First-principles data

We ran a dielectric-dependent hybrid + spin-orbit coupling on KTaO3/NaTaO3 (substrate: K0.5Ag0.5TaO3(001)) (remark: this method failed a lab check: barrier for electrons) and found that its conduction band offset ΔE_c (positive if lower in KTaO3) is 0.368 eV.
When InAs0.5P0.5/In0.1875Al0.8125As (substrate: InP(001)) is calculated with HSE06 + spin-orbit coupling, the conduction band offset ΔE_c (positive if lower in InAs0.5P0.5) is 0.710 eV, the valence band offset ΔE_v (positive if lower in In0.1875Al0.8125As) is 0.209 eV, the calculated band gap of InAs0.5P0.5 is 0.834 eV and the calculated band gap of In0.1875Al0.8125As is 1.75 eV.
When Zn0.5625Cd0.4375Se/Zn0.8125Mg0.1875Se0.8125Te0.1875 on GaAs(001) is calculated with HSE06 + spin-orbit coupling, the conduction band offset ΔE_c (positive if lower in Zn0.5625Cd0.4375Se) is 0.543 eV, the valence band offset ΔE_v (positive if lower in Zn0.8125Mg0.1875Se0.8125Te0.1875) is -0.126 eV, the calculated band gap of Zn0.5625Cd0.4375Se is 1.76 eV and the calculated band gap of Zn0.8125Mg0.1875Se0.8125Te0.1875 is 2.18 eV.
We ran HSE06 + spin-orbit coupling on In0.3125Al0.125Ga0.5625N/Al0.3125Ga0.6875N (substrate: ZnO(10−10)) and found that its conduction band offset ΔE_c (positive if lower in In0.3125Al0.125Ga0.5625N) is 0.835 eV, its calculated band gap of In0.3125Al0.125Ga0.5625N is 2.35 eV and its calculated band gap of Al0.3125Ga0.6875N is 3.51 eV.
When InAs0.6875P0.3125/AlAs0.3125P0.1875Sb0.5 (substrate: InP(110)) is calculated with HSE06 + spin-orbit coupling, the conduction band offset ΔE_c (positive if lower in InAs0.6875P0.3125) is 0.773 eV, the valence band offset ΔE_v (positive if lower in AlAs0.3125P0.1875Sb0.5) is 0.0969 eV, the calculated band gap of InAs0.6875P0.3125 is 0.660 eV and the calculated band gap of AlAs0.3125P0.1875Sb0.5 is 1.53 eV.
When Si0.75Ge0.25/Si on Si(001) is calculated with HSE06 + spin-orbit coupling, the conduction band offset ΔE_c (positive if lower in Si0.75Ge0.25) is -0.0772 eV, the valence band offset ΔE_v (positive if lower in Si) is 0.264 eV, the calculated band gap of Si0.75Ge0.25 is 0.936 eV and the calculated band gap of Si is 1.12 eV. In the lab, the interface of Si with Si0.75Ge0.25 shows a conduction band offset of 0 eV (in size, film, strained, on unstrained Si (y = 0), error 60 meV, in situ x-ray photoemission). In the lab, the interface of Si0.75Ge0.25 with Si shows a valence band offset of 0.13 eV (Si0.75Ge0.25's edge is the higher).
We ran a dielectric-dependent hybrid + spin-orbit coupling on BiAl0.5Lu0.5O3/KTa0.75Nb0.25O3 on K0.5Na0.5SbO3(001) (remark: this method failed a lab check: barrier for electrons) and found that its conduction band offset ΔE_c (positive if lower in BiAl0.5Lu0.5O3) is -0.472 eV.
We ran HSE06 + spin-orbit coupling on AlAs0.5Sb0.5/GaSb (substrate: AlAs0.5Sb0.5(110)) and found that its conduction band offset ΔE_c (positive if lower in AlAs0.5Sb0.5) is -0.146 eV, its valence band offset ΔE_v (positive if lower in GaSb) is -0.973 eV, its calculated band gap of AlAs0.5Sb0.5 is 1.58 eV and its calculated band gap of GaSb is 0.456 eV.
When Al0.1875Ga0.8125Sb/InAs0.875P0.125 on In0.625Ga0.375As(001) is calculated with HSE06 + spin-orbit coupling, the conduction band offset ΔE_c (positive if lower in Al0.1875Ga0.8125Sb) is -1.03 eV, the valence band offset ΔE_v (positive if lower in InAs0.875P0.125) is 0.661 eV, the calculated band gap of Al0.1875Ga0.8125Sb is 0.805 eV and the calculated band gap of InAs0.875P0.125 is 0.441 eV.
When β-Al0.75Ga1.25O3/β-Al0.25Ga1.75O3 (substrate: β-Ga2O3(−201)) is calculated with a dielectric-dependent hybrid + spin-orbit coupling, the conduction band offset ΔE_c (positive if lower in β-Al0.75Ga1.25O3) is -0.402 eV, the calculated band gap of β-Al0.75Ga1.25O3 is 5.73 eV and the calculated band gap of β-Al0.25Ga1.75O3 is 5.25 eV.
When Al0.875Ga0.125As/Ge (substrate: Ge(110)) is calculated with HSE06 + spin-orbit coupling (remark: this method failed a lab check: barrier for electrons), the conduction band offset ΔE_c (positive if lower in Al0.875Ga0.125As) is -0.0755 eV.
We ran HSE06 + spin-orbit coupling on Al0.125Ga0.875N/Al0.0625Ga0.9375N (substrate: GaN(10−10)) and found that its conduction band offset ΔE_c (positive if lower in Al0.125Ga0.875N) is -0.0636 eV, its calculated band gap of Al0.125Ga0.875N is 3.42 eV and its calculated band gap of Al0.0625Ga0.9375N is 3.32 eV.
When Al0.5625Ga0.4375As/In0.1875Ga0.8125P0.6875Sb0.3125 (substrate: GaAs(001)) is calculated with HSE06 + spin-orbit coupling, the conduction band offset ΔE_c (positive if lower in Al0.5625Ga0.4375As) is -0.0190 eV, the valence band offset ΔE_v (positive if lower in In0.1875Ga0.8125P0.6875Sb0.3125) is -0.577 eV, the calculated band gap of Al0.5625Ga0.4375As is 1.96 eV and the calculated band gap of In0.1875Ga0.8125P0.6875Sb0.3125 is 1.36 eV.
We ran HSE06 + spin-orbit coupling on Al0.125Ga0.875Sb/In0.4375Al0.5625As (substrate: AlAs0.5Sb0.5(001)) and found that its conduction band offset ΔE_c (positive if lower in Al0.125Ga0.875Sb) is -0.343 eV, its valence band offset ΔE_v (positive if lower in In0.4375Al0.5625As) is 1.06 eV, its calculated band gap of Al0.125Ga0.875Sb is 0.752 eV and its calculated band gap of In0.4375Al0.5625As is 1.47 eV.
We ran HSE06 + spin-orbit coupling on InAs0.125P0.875/In0.6875Al0.3125As0.25P0.75 (substrate: InP(001)) and found that its conduction band offset ΔE_c (positive if lower in InAs0.125P0.875) is 0.359 eV, its valence band offset ΔE_v (positive if lower in In0.6875Al0.3125As0.25P0.75) is 0.0507 eV, its calculated band gap of InAs0.125P0.875 is 1.23 eV and its calculated band gap of In0.6875Al0.3125As0.25P0.75 is 1.64 eV.
We ran a dielectric-dependent hybrid + spin-orbit coupling on La0.5Y0.5InO3/Sr0.5Pb0.5SnO3 (substrate: Sr0.5Pb0.5SnO3(001)) (remark: this method failed a lab check: barrier for electrons) and found that its conduction band offset ΔE_c (positive if lower in La0.5Y0.5InO3) is -1.21 eV.
When Al0.1875Ga0.8125N/Al0.25Ga0.75N (substrate: Al0.1875Ga0.8125N(0001)) is calculated with HSE06 + spin-orbit coupling, the conduction band offset ΔE_c (positive if lower in Al0.1875Ga0.8125N) is 0.0959 eV, the calculated band gap of Al0.1875Ga0.8125N is 3.60 eV and the calculated band gap of Al0.25Ga0.75N is 3.75 eV.
When In0.4375Ga0.5625As/In0.4375Al0.5625As0.375P0.625 (substrate: In0.375Al0.625As(001)) is calculated with HSE06 + spin-orbit coupling, the conduction band offset ΔE_c (positive if lower in In0.4375Ga0.5625As) is 0.621 eV, the valence band offset ΔE_v (positive if lower in In0.4375Al0.5625As0.375P0.625) is 0.511 eV, the calculated band gap of In0.4375Ga0.5625As is 0.719 eV and the calculated band gap of In0.4375Al0.5625As0.375P0.625 is 1.85 eV.
We ran HSE06 + spin-orbit coupling on AlAs0.75Sb0.25/GaAs on GaAs(001) and found that its conduction band offset ΔE_c (positive if lower in AlAs0.75Sb0.25) is -0.0131 eV, its valence band offset ΔE_v (positive if lower in GaAs) is -0.0882 eV, its calculated band gap of AlAs0.75Sb0.25 is 1.41 eV and its calculated band gap of GaAs is 1.30 eV.
When In0.6875Ga0.3125As/In0.4375Al0.1875Ga0.375As0.875P0.125 (substrate: InP(001)) is calculated with HSE06 + spin-orbit coupling, the conduction band offset ΔE_c (positive if lower in In0.6875Ga0.3125As) is 0.373 eV, the valence band offset ΔE_v (positive if lower in In0.4375Al0.1875Ga0.375As0.875P0.125) is 0.162 eV, the calculated band gap of In0.6875Ga0.3125As is 0.477 eV and the calculated band gap of In0.4375Al0.1875Ga0.375As0.875P0.125 is 1.01 eV.
When In0.125Ga0.875As/Al0.375Ga0.625As0.75P0.25 (substrate: GaAs(001)) is calculated with HSE06 + spin-orbit coupling, the conduction band offset ΔE_c (positive if lower in In0.125Ga0.875As) is 0.443 eV, the valence band offset ΔE_v (positive if lower in Al0.375Ga0.625As0.75P0.25) is 0.346 eV, the calculated band gap of In0.125Ga0.875As is 1.09 eV and the calculated band gap of Al0.375Ga0.625As0.75P0.25 is 1.88 eV.
When AlP0.375Sb0.625/Al0.9375Ga0.0625P0.25Sb0.75 (substrate: InP(001)) is calculated with HSE06 + spin-orbit coupling, the conduction band offset ΔE_c (positive if lower in AlP0.375Sb0.625) is 0.103 eV, the valence band offset ΔE_v (positive if lower in Al0.9375Ga0.0625P0.25Sb0.75) is -0.207 eV, the calculated band gap of AlP0.375Sb0.625 is 1.38 eV and the calculated band gap of Al0.9375Ga0.0625P0.25Sb0.75 is 1.28 eV.
We ran HSE06 + spin-orbit coupling on Si0.625Ge0.375/Si (substrate: Si(001)) and found that its conduction band offset ΔE_c (positive if lower in Si0.625Ge0.375) is -0.125 eV, its valence band offset ΔE_v (positive if lower in Si) is 0.392 eV, its calculated band gap of Si0.625Ge0.375 is 0.856 eV and its calculated band gap of Si is 1.12 eV.
We ran HSE06 + spin-orbit coupling on CdS0.0625Se0.3125Te0.625/Cd0.25Mg0.75Te (substrate: MgTe(001)) and found that its conduction band offset ΔE_c (positive if lower in CdS0.0625Se0.3125Te0.625) is 1.03 eV, its valence band offset ΔE_v (positive if lower in Cd0.25Mg0.75Te) is 0.345 eV, its calculated band gap of CdS0.0625Se0.3125Te0.625 is 1.11 eV and its calculated band gap of Cd0.25Mg0.75Te is 2.48 eV.
We ran HSE06 + spin-orbit coupling on In0.125Al0.6875Ga0.1875P/Al0.875Ga0.125As0.9375P0.0625 (substrate: In0.25Ga0.75P(001)) and found that its conduction band offset ΔE_c (positive if lower in In0.125Al0.6875Ga0.1875P) is 0.107 eV, its valence band offset ΔE_v (positive if lower in Al0.875Ga0.125As0.9375P0.0625) is -0.424 eV, its calculated band gap of In0.125Al0.6875Ga0.1875P is 2.14 eV and its calculated band gap of Al0.875Ga0.125As0.9375P0.0625 is 1.82 eV.
We ran HSE06 + spin-orbit coupling on Si0.875Sn0.125/Ge on Ge(110) and found that its conduction band offset ΔE_c (positive if lower in Si0.875Sn0.125) is 0.307 eV, its valence band offset ΔE_v (positive if lower in Ge) is -0.408 eV, its calculated band gap of Si0.875Sn0.125 is 0.817 eV and its calculated band gap of Ge is 0.716 eV.
When Si0.03125Ge0.96875/Si0.8125Ge0.1875 (substrate: Si(001)) is calculated with HSE06 + spin-orbit coupling, the conduction band offset ΔE_c (positive if lower in Si0.03125Ge0.96875) is -0.320 eV, the valence band offset ΔE_v (positive if lower in Si0.8125Ge0.1875) is 0.818 eV, the calculated band gap of Si0.03125Ge0.96875 is 0.483 eV and the calculated band gap of Si0.8125Ge0.1875 is 0.980 eV.
When In0.3125Al0.625Ga0.0625P/In0.125Al0.875As (substrate: In0.375Ga0.625P(001)) is calculated with HSE06 + spin-orbit coupling, the conduction band offset ΔE_c (positive if lower in In0.3125Al0.625Ga0.0625P) is 0.0506 eV, the valence band offset ΔE_v (positive if lower in In0.125Al0.875As) is -0.440 eV, the calculated band gap of In0.3125Al0.625Ga0.0625P is 2.19 eV and the calculated band gap of In0.125Al0.875As is 1.80 eV.
We ran HSE06 + spin-orbit coupling on GaAs0.5625P0.4375/AlAs0.4375P0.5625 (substrate: Al0.0625Ga0.9375As(110)) and found that its conduction band offset ΔE_c (positive if lower in GaAs0.5625P0.4375) is -0.209 eV, its valence band offset ΔE_v (positive if lower in AlAs0.4375P0.5625) is 0.610 eV, its calculated band gap of GaAs0.5625P0.4375 is 1.59 eV and its calculated band gap of AlAs0.4375P0.5625 is 1.99 eV.
When In0.4375Al0.1875Ga0.375As0.25P0.75/In0.0625Ga0.9375As0.875P0.125 (substrate: GaAs(001)) is calculated with HSE06 + spin-orbit coupling, the conduction band offset ΔE_c (positive if lower in In0.4375Al0.1875Ga0.375As0.25P0.75) is -0.201 eV, the valence band offset ΔE_v (positive if lower in In0.0625Ga0.9375As0.875P0.125) is -0.361 eV, the calculated band gap of In0.4375Al0.1875Ga0.375As0.25P0.75 is 1.89 eV and the calculated band gap of In0.0625Ga0.9375As0.875P0.125 is 1.33 eV.
When Ba0.5Sr0.5Hf0.5Sn0.5O3/PbZr0.5Hf0.5O3 (substrate: LaInO3(001)) is calculated with a dielectric-dependent hybrid + spin-orbit coupling (remark: this method failed a lab check: barrier for electrons), the conduction band offset ΔE_c (positive if lower in Ba0.5Sr0.5Hf0.5Sn0.5O3) is -1.81 eV.
When BaZr0.75Ge0.25O3/PbHf0.75Ge0.25O3 on PbHf0.75Ge0.25O3(001) is calculated with a dielectric-dependent hybrid + spin-orbit coupling (remark: this method failed a lab check: barrier for electrons), the conduction band offset ΔE_c (positive if lower in BaZr0.75Ge0.25O3) is -1.20 eV.